First-principles data

Formula; System; Theory; Remark; Result
gas-phase reaction Al(N(CH3)2)(C2H5)2 → AlH(N(CH3)2)(C2H5) + C2H4; -; CCSD(T)//PBE0-D3(BJ); the same calculation in ωB97M-V missed its lab check on main-group barriers; ΔH‡(298 K), single step 164.6 kJ mol⁻¹
free-standing GeO2 in the rutile structure (P42/mnm, (110) slab, thickness = 2 cation layers); without adsorbed species; r²SCAN+rVV10; not checked against measurements; layer-resolved ECoN averaged over both slab faces, cation layer 1 from the surface 5.2